| Formula | Symmetry | Theory | Calculated minimum direct band gap [eV] |
|---|---|---|---|
| Mg2HgSe3 (magnesium mercury selenide) | No. 9 | r2SCAN+rVV10 | 1.73 |